Ca2Ag5 [Ibam]
functional: r²SCAN
density: 6.76 g/cm^3
formation energy ΔEcp relative to the most competing phases: 45 meV/atom
cohesive energy Ec: 2.85 eV per atom
DOS(EF): 0.38 per eV per atom

(1 0 -1) Pd5Se4 surface [P2_1/c, no. 14]
functional: r²SCAN
surface energy per unit area: 0.72 J/m2

Si2BP [I-42d, no. 122]
functional: r²SCAN
phononic thermal conductivity κph parallel to the crystallographic a axis at room temperature from the BTE at the r2SCAN level: 161.36 W m-1 K-1
r2SCAN lattice thermal conductivity κL in the b direction at room temperature from the phonon Boltzmann equation: 161.36 W m-1 K-1
c-axis phonon thermal conductivity κph at room temperature (Boltzmann transport equation, r²SCAN meta-GGA): 164.96 W m-1 K-1
thermal-conductivity-weighted median phonon mean free path at room temperature from r2SCAN BTE calculations: 462.3 nm
isotopically pure average lattice thermal conductivity at room temperature (r2SCAN, BTE): 173.27 W m-1 K-1
r2SCAN BTE 4ph share of heat-carrying phonon scattering at room temperature: 4.0 %

Bi4Nb2O11 [P-1]
functional: r²SCAN with the gap of HSE06, with independent particles
k (film, λ = 532 nm): 0.00
real part of the film's complex refractive index at 532 nm: 2.48

Mg3TeO6 [R-3, no. 148]
functional: r²SCAN
average volume per atom: 10.9 Å³/atom

SbAsTe3 [C2/m, no. 12], temperature: 900, carriers: electrons, doping: 19
functional: strained cells' stresses (r²SCAN+rVV10)
longitudinal elastic constant cl (input to AMSET): 48 GPa

AlNbO4 [P2/c]
functional: DD-r²SCANH with spin-orbit coupling
theoretical band gap: 5.55 eV

Sc3GeS2 [C2/m, no. 12], spin-orbit: if heavy
functional: r²SCAN with the coupling to phonons
Sommerfeld coefficient γ (r2SCAN, SOC-corrected where applicable): 5.05 mJ/(mol K²)

Ni5Zn2Sb [Cmmm]
functional: r²SCAN
intermediate principal plasma energy normalized to the largest: 0.91
integrated solar absorptance A_sol of an optically flat surface: 38 %
visible light transmittance of a film 10 nm thick: 33 %
LSPR quality factor −ε′/ε″ (λ = 633 nm): 0.55
optical reflectance for 633 nm light: 62 %
reflectance difference between polarizations at 633 nm: 12 points

ZnIn2GeN4 [I-42m, no. 121]
functional: strained cells' stresses (r²SCAN)
longitudinal elastic constant cl (input to AMSET): 254 GPa

La2GaTe [Cmcm, no. 63]
functional: r²SCAN+rVV10
shear elastic modulus: 31 GPa
E: 79 GPa

Ca4ZnO5 [I4]
functional: HSE06
total magnetic moment per atom: 0.00 μB per atom

(0 1 1) CsTlHg2S4 surface [I222, no. 23]
functional: r²SCAN
surface energy per unit area: 0.19 J/m2

defect chalcopyrite ZnGa2Te4 [I-4, no. 82]
functional: HSE06 with spin-orbit coupling where it matters, at 300 K
hole density-of-states effective mass (HSE06): 0.57 m_0

Zn3BeTe4 [P-43m, no. 215]
functional: r²SCAN+rVV10
phononic thermal conductivity κph parallel to the crystallographic a axis at room temperature from the BTE at the r2SCAN level: 16.42 W m-1 K-1
r2SCAN lattice thermal conductivity κL in the b direction at room temperature from the phonon Boltzmann equation: 16.42 W m-1 K-1
c-axis phonon thermal conductivity κph at room temperature (Boltzmann transport equation, r²SCAN meta-GGA): 16.42 W m-1 K-1
thermal-conductivity-weighted median phonon mean free path at room temperature from r2SCAN BTE calculations: 285.4 nm
isotopically pure average lattice thermal conductivity at room temperature (r2SCAN, BTE): 17.26 W m-1 K-1
r2SCAN BTE 4ph share of heat-carrying phonon scattering at room temperature: 15.7 %

Cu2BeGeTe4 [I-4]
functional: HSE06
theoretical band gap: 0.79 eV

Ti2NbC [C2/m], (11-2) surface
functional: r²SCAN
surface energy per unit area: 1.95 J/m2

In3Se2S2 [R-3m, no. 166]
functional: r²SCAN
total magnetic moment per atom: 0.00 μB per atom

ZnBeSi2N4 [Pc, no. 7]
functional: r²SCAN
average volume per atom: 9.3 Å³/atom

RuO2 [I4_1/amd, no. 141]
functional: r²SCAN
inverse absorption coefficient α⁻¹ at 30.4 nm from time-dependent density functional theory: 12.6 nm
inverse absorption coefficient α⁻¹ at 58.4 nm from time-dependent density functional theory: 8.9 nm
TD-DFT reflectivity R at λ = 30.4 nm: 1.51 %
TD-DFT reflectivity R at λ = 58.4 nm: 6.4 %

AsSe2 [P2_1, no. 4]
functional: derived from AMSET without the carriers' screening of phonons (r²SCAN's bands fitted to HSE06's, with spin-orbit coupling), and from the phonons' Boltzmann equation (r²SCAN+rVV10)
peak p-type ZT at 600 K with the lattice thermal conductivity scaled from 300 K: 0.795

Sc4Bi3Te [Cmmm]
functional: r²SCAN
a* minus b* in the CIE L*a*b* colour space: 0.8

AsTeSe [P2_1/c, no. 14]
functional: HSE06+D3
theoretical min. direct gap: 0.29 eV
density: 5.96 g/cm^3
formation energy ΔEcp relative to the most competing phases: 47 meV/atom

(1 0 1) LaSbTe surface [Pnma, no. 62]
functional: r²SCAN+rVV10
VBM depth below vacuum: 3.92 eV